Within r2SCAN, intrinsic part, bands filled at 300 K, orthorhombic NbTe5 (space group #63) is found to have an unconventional spin Hall conductivity (r²SCAN, spin polarisation along the spin flow) of 162 ħ/e S/cm and a spin Hall conductivity σSH from the r2SCAN meta-GGA of 190 ħ/e S/cm.
Within r2SCAN, intrinsic part, bands filled at 300 K, tetragonal CScW3 (space group #123) is found to have an unconventional spin Hall conductivity (r²SCAN, spin polarisation along the spin flow) of 296 ħ/e S/cm and a spin Hall conductivity σSH from the r2SCAN meta-GGA of -582 ħ/e S/cm.
Within r2SCAN, intrinsic part, bands filled at 300 K, tetragonal AgIrMg2 (space group #123) is found to have an unconventional spin Hall conductivity (r²SCAN, spin polarisation along the spin flow) of 198 ħ/e S/cm and a spin Hall conductivity σSH from the r2SCAN meta-GGA of 415 ħ/e S/cm.
hexagonal Ru3W (space group #187) was studied in r2SCAN, intrinsic part, bands filled at 300 K, where its unconventional spin Hall conductivity (r²SCAN, spin polarisation along the spin flow) equals 296 ħ/e S/cm and its spin Hall conductivity σSH from the r2SCAN meta-GGA equals 176 ħ/e S/cm.